First-principles data

- CCCC on the Si-terminated (111) surface of CoSi2: rev-vdW-DF2 (remark: the surface itself rearranges) d_min(C–Si), adsorbate C to surface Si 1.84 Å, d_min(C–Co), adsorbate C to surface Co 1.98 Å, longest intra-adsorbate C-C bond length 1.48 Å
- CHNH adsorbate on the Si/Ti-terminated Ti5Si3(0001) facet: rev-vdW-DF2 (remark: the program warned about an electronic state) d_min(C–Si), adsorbate C to surface Si 1.93 Å, d_min(C–Ti), adsorbate C to surface Ti 2.23 Å, d_min(N–Ti), adsorbate N to surface Ti 2.13 Å, d_C–H of the adsorbed species 1.10 Å, d_C–N of the adsorbed species 1.42 Å, d_N–H of the adsorbed species 1.03 Å
- CH2CCH adsorbed on Ru/Si-terminated CsCl-type RuSi(110): rev-vdW-DF2 d_min(C–Si), adsorbate C to surface Si 1.87 Å, d_min(C–Ru), adsorbate C to surface Ru 2.20 Å, d_C–H of the adsorbed species 1.10 Å, longest intra-adsorbate C-C bond length 1.46 Å
- CCN adsorbed on Si-terminated Mo3Si(110): rev-vdW-DF2 d_min(C–Si), adsorbate C to surface Si 1.82 Å, d_min(C–Mo), adsorbate C to surface Mo 2.19 Å, d_min(N–Si), adsorbate N to surface Si 1.87 Å, d_C–C of the adsorbed species 1.33 Å, d_C–N of the adsorbed species 1.23 Å
- CN adsorbate on the Ni/Si-terminated NiSi(111) facet: rev-vdW-DF2 d_min(C–Si), adsorbate C to surface Si 1.85 Å, d_C–N of the adsorbed species 1.17 Å
- CH2CH adsorbate on the silicon-terminated (112) face of tetragonal-phase MoSi2: rev-vdW-DF2 d_min(C–Si), adsorbate C to surface Si 1.88 Å, length of the longest C-H bond within the adsorbed species 1.10 Å, d_C–C of the adsorbed species 1.34 Å
- CF3 on a clean silicon (100) surface, p(2×2) reconstruction with asymmetric (buckled) dimers, not dissociated, surface concentration 0.85E14 cm-2: r2SCAN+rVV10 (remark: at best metastable, as a reacted form is lower in r2SCAN+rVV10) d_min(C_ads-Si_surf) 1.94 Å, largest change in C-F bond length on adsorption 0.042 Å
- CNH on the Si-terminated (111) surface of NiSi2: rev-vdW-DF2 d_min(C–Si), adsorbate C to surface Si 1.99 Å, d_min(C–Ni), adsorbate C to surface Ni 1.99 Å, d_min(N–Si), adsorbate N to surface Si 1.77 Å, d_C–N of the adsorbed species 1.42 Å, d_N–H of the adsorbed species 1.02 Å
- CO(ads) on TiSi2(111) (C54 phase, Si termination) with a precoverage of 13.2 Si/nm², A = 1.36 nm²: rev-vdW-DF2 (remark: the surface itself rearranges; the search may have missed a lower arrangement of the layer) d_min(C–Si), adsorbate C to surface Si 1.92 Å, d_min(O–Si), adsorbate O to surface Si 1.71 Å, d_C–O of the adsorbed species 1.38 Å
- cod adsorbed on Si-terminated PtSi(011) (axes b < a < c), cod: 1,5-cyclooctadiene: rev-vdW-DF2 d_min(C–Si), adsorbate C to surface Si 1.95 Å, longest intra-adsorbate C-C bond length 1.57 Å
- CH4 adsorbed on bare β-Si3N4(0001), coverage 0.67 per nm², intact: r2SCAN+rVV10 (remark: the surface is metastable, as it has a lower form; at best metastable, as a reacted form is lower in r2SCAN+rVV10) d_min(C_ads-Si_surf) 2.33 Å, largest change in C-H bond length on adsorption 0.023 Å
- adsorbed CH3C(CH)OH on the Si-terminated (011) surface of MnP-type RhSi (axis convention b < a < c): rev-vdW-DF2 d_min(C–Si), adsorbate C to surface Si 1.84 Å, length of the longest C-H bond within the adsorbed species 1.10 Å, longest intra-adsorbate C-C bond length 1.50 Å, d_C–O of the adsorbed species 1.35 Å, d_O–H of the adsorbed species 1.00 Å
- CH3 adsorbed on Si-terminated ZrSi2(021) (axes c < a < b): rev-vdW-DF2 d_min(C–Si), adsorbate C to surface Si 1.93 Å, d_min(C–Zr), adsorbate C to surface Zr 2.79 Å, d_min(H–Zr), adsorbate H to surface Zr 2.27 Å, length of the longest C-H bond within the adsorbed species 1.13 Å
- HfCp2Me2 adsorbed on dried amorphous SiO2, with strained, exposed Si and 1.4 free OH per nm², coverage 0.69 per nm², intact: r2SCAN+rVV10 (remark: one small patch, and a learned potential made the glass; the surface is metastable, as it has a lower form; at best metastable, as a reacted form is lower in r2SCAN+rVV10) d_min(C_ads-Si_surf) 1.93 Å, largest change in Hf-C bond length on adsorption 0.209 Å, largest change in C-H bond length on adsorption 0.013 Å
- c-CCCHCHCHCH adsorbed on TiSi(210) with Si termination (cell axes b < c < a): rev-vdW-DF2 d_min(C–Si), adsorbate C to surface Si 1.96 Å, d_min(C–Ti), adsorbate C to surface Ti 2.21 Å, longest intra-adsorbate C-C bond length 1.44 Å
- CH2NH2 on the Si-terminated (10-12) surface of TaSi2: rev-vdW-DF2 d_min(C–Si), adsorbate C to surface Si 1.92 Å, d_min(N–Ta), adsorbate N to surface Ta 2.34 Å, d_C–H of the adsorbed species 1.10 Å, d_C–N of the adsorbed species 1.49 Å, d_N–H of the adsorbed species 1.03 Å
- CH2NCHC adsorbed on Co/Si-terminated CoSi(100): rev-vdW-DF2 d_min(C–Si), adsorbate C to surface Si 1.84 Å, d_min(C–Co), adsorbate C to surface Co 2.21 Å, d_min(N–Co), adsorbate N to surface Co 1.93 Å, d_C–C of the adsorbed species 1.44 Å, d_C–H of the adsorbed species 1.10 Å, length of the longest C-N bond within the adsorbed species 1.44 Å
- CH3NCH adsorbed on Si-terminated HfSi(210) (axes b < c < a): rev-vdW-DF2 d_min(C–Si), adsorbate C to surface Si 1.85 Å, d_min(C–Hf), adsorbate C to surface Hf 2.36 Å, d_min(N–Hf), adsorbate N to surface Hf 2.21 Å, d_C–H of the adsorbed species 1.10 Å, length of the longest C-N bond within the adsorbed species 1.47 Å
- cyclo[CH(SiCl3)CHCHCHCH] adsorbed on Si-terminated IrSi(011) (axes b < a < c): rev-vdW-DF2 d_min(C–Si), adsorbate C to surface Si 1.92 Å, d_min(C–Ir), adsorbate C to surface Ir 2.34 Å, length of the longest Cl-Si bond within the adsorbed species 2.06 Å, d_Si–C of the adsorbed species 1.87 Å, longest intra-adsorbate C-C bond length 1.56 Å
- Rh(acac)3 adsorbate on the (111) face of Rh bearing an adlayer of 10.2 silicon atoms per square nanometer, 1.57 nm² cell, acac: acetylacetonate: rev-vdW-DF2 d_min(C–Si), adsorbate C to surface Si 1.96 Å, d_min(O–Si), adsorbate O to surface Si 1.75 Å, longest intra-adsorbate C-C bond length 1.53 Å, length of the longest Rh-O bond within the adsorbed species 2.15 Å, length of the longest C-O bond within the adsorbed species 1.51 Å